Calculated properties

r2SCAN run on chromium diboride (CrB2) (P6_3/mmc), (10-12) surface plane, Cr termination above B finished: electron work function = 4.53 eV; vs experimental value: CrB2 (P6/mmm): work function = 3.1 eV (thermionic emission)
r2SCAN run on Al2Cr3TiC2 (10-11) surface (P3m1), Ti termination above C finished: electron work function = 4.11 eV
r2SCAN run on Fe5B6 (131) surface (Cmmm), B termination above Fe2B2 finished: electron work function = 4.98 eV
r2SCAN run on BaRh2In5 (Immm), (011) surface, ending in In over Rh finished: electron work function = 3.89 eV
r2SCAN run on In2Sc5Te2 (100) surface (Cmce), Te termination above 2 Sc finished: electron work function = 3.66 eV
r2SCAN run on AlMo4S8 (F-43m), (311) surface, ending in S over S, Al (out of AlMo) and 2 Mo finished: electron work function = 5.34 eV
r2SCAN run on Zn4SrGe3 (100) surface (P4/mmm), Zn2Ge2 termination above SrZn2Ge finished: electron work function = 4.63 eV
r2SCAN run on Zr3HfC4 (110) surface (Pm-3m), a half-occupied layer of Zr2C2 termination above HfZrC2 finished: electron work function = 3.71 eV
r2SCAN run on VFe (Pm-3m), (111) surface, ending in half a plane of V over Fe finished: electron work function = 3.91 eV
r2SCAN run on Fe5Al6 (Immm), (001) surface, ending in Fe over 2 Al finished: electron work function = 4.41 eV
r2SCAN run on Zr5N2 (C2/c), (20-1) surface, ending in 2 N over 2 Zr finished: electron work function = 4.28 eV
r2SCAN run on AlHf2Ge3 (100) surface (Amm2), HfGe2 termination above HfAlGe finished: electron work function = 4.22 eV